Calculated properties

Formula	Case	Method	Remark	Common logarithm of the rate constant in s⁻¹ for the adsorbed reactant to cross the barrier at 100 °C	Common logarithm of the rate constant in s⁻¹ for the adsorbed reactant to cross the barrier at 200 °C	Common logarithm of the rate constant in s⁻¹ for the adsorbed reactant to cross the barrier at 300 °C	Common logarithm of the rate constant in s⁻¹ for the adsorbed reactant to cross the barrier at 400 °C
hydroxylated α-cristobalite SiO$_{2}$(101) with 4.9 single silanols per nm²	reaction O-Sb(OEt)2* + H2O + H2O → O-Sb(OH)(OEt)* + EtOH + H2O (co-reactant's ligand exchange; following O-H* + Sb(OEt)3 → O-Sb(OEt)2* + EtOH; the grafted Sb is bonded to one O of the surface), slab model with a 1.63 nm² lateral cell	transition-state theory on ωB97M-V//r2SCAN+rVV10	r2SCAN+rVV10 missed its lab check on barriers; the products lie above the transition state	0.9	3.2	4.7	5.7